Calculated properties

Ti diffusion along the Σ9 (221)[1-10] symmetric tilt grain boundary in fcc Al | PBEsol (remark: the same calculation in r2SCAN missed its lab check) | segregation energy from the energetically most favorable site in bulk aluminum (negative if exothermic) 0.09 eV